an SnS-type monolayer of SnSiSeTe (Si and Se above, Sn and Te below) (relaxed from a polar start) was studied in PBEsol (remark: not checked against measurements; the polarization's branch is taken from another method; another form is lower than the polar one), where its in-plane P_2D equals 368 pC/m and its mean effective charge of a metal cation over its polar off-centre shift equals 4.9 e.

1L-SiS in the SnS-type phase (after relaxation of an initially polar structure) was studied in HSE06 on r2SCAN+rVV10 geometries (remark: not checked against measurements; another form is lower than the polar one), where its in-plane P_2D equals 646 pC/m and its mean effective charge of a metal cation over its polar off-centre shift equals 3.8 e.